First-principles data

Crystal, Symmetry, Method, Volume [Å³/atom]
Ni5CuAl4, "P4/mmm, tetragonal", r2SCAN, 11.5
TaNi6Cd, "P4/mmm, tetragonal", r2SCAN, 12.2
Zn7Sb, P-6m2, HSE06, 17.8
ordered Mg0.25Cd0.25Zn0.5Se, "I-42m, tetragonal", PBEsol, 24.6